First-principles data

compound; symmetry; system; method; ²⁷Al quadrupolar coupling constant [MHz]; spin density integrated over the atom's Voronoi cell [electrons]
wurtzite aluminum nitride; #186; Mn_Al, charge -1, spin 5/2, about C3v symmetry, nucleus: Al with 4 N at 1.84 to 1.91 Å, 3.08 Å from the atom with the most spin, mean of 3 alike; PBEsol on HSE06 geometries; -4.11; 0.012